Within MACE-MPA-0+D3(BJ) (machine-learned potential), rhombohedral ZnSr3Hg4O8 in No. 166 is found to have a ΔEf of -1.58 eV per atom.

monoclinic VB3 in No. 12 was studied in revTPSS (remark: doubtful: it includes the strain energy of another functional's geometry), where its ΔEf equals -0.57 eV per atom.

Within PBEsol, tetragonal SnRh2Y3 in No. 123 is found to have a lowest zone-centre optic mode frequency (negative when imaginary) of 58.33 1/cm.

monoclinic InBiSb2Te6 in No. 6 was studied in MGGAC, where its electron effective mass equals 0.24 m₀.

Within WC, orthorhombic AuCuAg12 in No. 65 (remark: doubtful: it includes the strain energy of another functional's geometry) is found to have a mixing enthalpy with respect to I4/mmm Ag6Cu and I4/mmm Ag6Au of 0.430 meV/atom.

Within PBEsol, Al substituting for Ni (AlNi) in rhombohedral In2Ni3Se2 in No. 166 (1 in 12) is found to have a density of electronic states g(E) within roughly 0.4 eV on either side of the Fermi level of 0.464 states/eV per atom.

monoclinic Mo3VGe5Si3 in No. 6 was studied in rev-vdW-DF2, where its density of electronic states g(E) within roughly 0.4 eV on either side of the Fermi level equals 0.272 states/eV per atom.

Within TM, Pb substituting for Al (PbAl) in D03-ordered AlFe3 (25% Pb) is found to have a density of electronic states g(E) within roughly 0.4 eV on either side of the Fermi level of 0.892 states/eV per atom, a spin polarization near EF of -40.14 %, a cell spin magnetic moment of 25.19 μ_B and a largest atomic spin magnetic moment of 2.487 μ_B.

The (111) surface of cubic VK2Br6 in No. 225 (17.6 Å film) was studied in r2SCAN+D3(BJ)-ATM (remark: doubtful: the run may have ended in a false, metastable or unconverged electronic or spin state), where its density of electronic states g(E) within roughly 0.2 eV on either side of the Fermi level equals 0.524 states/eV per atom and its spin polarization near EF equals 99.71 %.

The (110) surface of monoclinic AlGa2InO6 in No. 15 (13.0 Å film) was studied in sX-LDA, where its calculated band gap equals 3.49 eV.

Within r2SCAN, Ni substituting for Fe (NiFe) in hexagonal PtFe3Hf2 in No. 194 (1 in 18) (remark: doubtful) is found to have a density of electronic states g(E) within roughly 0.4 eV on either side of the Fermi level of 0.841 states/eV per atom, a spin polarization near EF of -10.07 %, a cell spin magnetic moment of 13.12 μ_B and a largest atomic spin magnetic moment of 2.574 μ_B.

tetragonal Al10PtNiTi2 in No. 139 was studied in PBEsol, where its calculated band gap equals 0.00 eV.